| Compound | Space group | System | Theory | E_f [eV/atom] | experiment |
|---|---|---|---|---|---|
| Cu4NiRh2SnO8 | P2/m | - | r2SCAN+U | -1.06 | - |
| Ca2Pd3O8 | C2/m | NSP calculation | r2SCAN+rVV10 | -1.48 | - |
| NaAg2 | Fd-3m | - | revTPSS | 0.02 | - |
| Ge2Si | Cmc21 | - | DFT-HSE06 | 0.03 | - |
| FeCo2 | P-3m1 | - | DFT-r2SCAN | -0.13 | - |
| Al2Te3 | Imm2 | - | r2SCAN+rVV10 | -0.52 | Al2Te3 (phase not stated): formation enthalpy -78 kcal/mol, or -0.676 eV/atom (298 K, combustion microbomb calorimetry) |
| LaRu2Al2B | P4/mmm | - | DFT-r2SCAN | -0.69 | - |
| Lu2BiGa3Mo2O12 | I41/acd | - | r2SCAN+U | -2.48 | - |
| LaGdCuTiO6 | P21/m | - | r2SCAN+U | -3.11 | - |
| Ti2Nb | P-3m1 | - | r2SCAN+rVV10 | 0.07 | - |
| TiGeCl6 | R3 | - | r2SCAN+rVV10 | -1.50 | - |
| MnB | Cmcm | - | revTPSS | -0.57 | MnB (Pnma): formation enthalpy -75.31 kJ/mol, or -0.3903 eV/atom (298 K) |
| KBaTiNbO6 | R3m | - | DFT-r2SCAN | -3.09 | - |
| La3AgIn2Se8 | I-42d | - | DFT-r2SCAN | -1.50 | - |
| Sr6La3Ga2GeV6O27 | P-31m | - | DFT-r2SCAN | -2.97 | - |
| Dy6ReO12 | R-3 | - | DFT-r2SCAN | -3.50 | - |